[GGA-PBEsol] Ga4AlBAs6 in P3m1, trigonal, in the unit cell of Ga4AlBP6: bulk modulus = 127 GPa
[r²SCAN] Sc4InGaN2 in P-6m2, hexagonal: bulk modulus = 113 GPa
[SevenNet-0 (machine-learned potential)] Na2ScTiS4 in P2/m, monoclinic: bulk modulus = 51 GPa
[MACE-MPA-0 (machine-learned potential)] HfMn3Zn8 in P3m1, trigonal: bulk modulus = 84 GPa
[MACE-MPA-0 (machine-learned potential)] La2PdCuO6 in R-3, rhombohedral: bulk modulus = 151 GPa
[PET-OMat-S (machine-learned potential)] Hf6InGaN in P3m1, trigonal: bulk modulus = 122 GPa
[GGA-PBEsol] Ti2MnCdC in P4/mmm, tetragonal: bulk modulus = 182 GPa
[HSE03] Ti2Sb in P63/mmc, hexagonal: bulk modulus = 126 GPa